Formula & Space group & System & Theory & Remark & Typical nearest-neighbor distance d(Re–Re) [Å] & Typical distance d(Re–Al) to the closest Al atom [Å] & Typical nearest-neighbor distance d(Al–Al) [Å] \\
\hline
Al$_6$Re & Cmcm & randomly distributed Re_Al substitutional defects, 6.1 per 100 lattice sites, or 7% of the Al sites & DFT-PBEsol & the perfect host distorts too; many defects may have changed form on relaxing & 2.69 & 2.52 & 2.68 \\